Computed values

With PBE, we obtain for tetragonal Ni-Ga compound Ni8Ga (space group I4/mmm, #139) a cell volume per atom of 11.1 Å³/atom. Calculations on tetragonal ordered Mg0.5Zn0.5Pd (space group I4/mmm, #139) with r2SCAN yield a cell volume per atom of 14.7 Å³/atom. With PBE, we obtain for tetragonal Ti-Cu compound Ti3Cu (space group P4/mmm, #123) a magnetic moment per atom of 0.00 μB/atom. With r2SCAN, we obtain for rhombohedral NaCrN2 (sodium chromium nitride) (space group R-3m, #166) a magnetic moment per atom of 0.25 μB/atom. Calculations on monoclinic Y2MnRuO6 (yttrium manganese ruthenium oxide) (space group P21/c, #14) with r2SCAN yield a cell volume per atom of 11.1 Å³/atom. With r2SCAN+rVV10, we obtain for triclinic CsNaLa2O4 (cesium sodium lanthanum oxide) (space group P-1, #2) a K0 of 67 GPa. With r2SCAN, we obtain for tetragonal MnO4Sb (space group I41md, #109) a maximum local magnetic moment of 3.42 μ_B and a ferromagnetic stabilization energy relative to the lowest competing magnetic order of 30.4 meV per magnetic atom. Calculations on Mn5FeOsIr3 (space group I41md) with r2SCAN yield a maximum local magnetic moment of 3.60 μ_B, a saturation magnetization of 0.00 T, a magnitude of the spin polarization at the Fermi level of 0.0 % and a ferromagnetic stabilization energy relative to the lowest competing magnetic order of -306.3 meV per magnetic atom. Calculations on tetragonal KNbN2 (potassium niobium nitride) (space group I-42d, #122) with PBE yield a cell volume per atom of 18.8 Å³/atom. Calculations on rhombohedral Ir3Se8 (iridium selenide) (space group R-3, #148) with r2SCAN yield a heat of formation of -0.35 eV per atom. With HSE06, we obtain for tetragonal BiBrO2Zn (space group P4mm, #99) a calculated Eg of 3.25 eV. With HSE06, we obtain for orthorhombic In2Po2Te (space group Imm2, #44) a calculated direct band gap of 0.49 eV.